At the DFT-PBEsol level, the (010) surface of ZnSiO3 (space group Pnc2) (10.8 Å film) shows an electron affinity of 4.02 eV.

At the DFT (LDA) level, Cs₂Hg₃Ge₂S₈(110) (space group No. 2) (8.0-Å-thick slab) shows an electron affinity of 3.77 eV.

According to r²SCAN-L, a free-standing 2D crystal of ScTaS₄ (space group No. 10) (3 monolayers) has an electron affinity of 5.88 eV.

At the DFT-PBEsol level, CsZnAs(010) (space group No. 12) (6.3-Å-thick slab) shows an electron affinity of 2.81 eV.

According to DFT-r2SCAN, a sheet of AsSe2 (space group C2) (1 layer) has an electron affinity of 3.43 eV.

According to DFT-r2SCAN, LuHOSe(010) (space group No. 11) (7.8-Å-thick slab) has an electron affinity of 2.07 eV.

At the DFT-HSE06 level, a film with its surfaces parallel to the (010) planes of Bi₅Sb₇ (film thickness ca. 13 Å, Miller–Bravais indices {11-20} in the hexagonal parent, P substitution at the outermost Sb positions) shows an electron affinity of 4.32 eV.

At the DFT (LDA) level, CdZnS₂(110) (space group No. 122) (7.9-Å-thick slab) shows an electron affinity of 4.40 eV.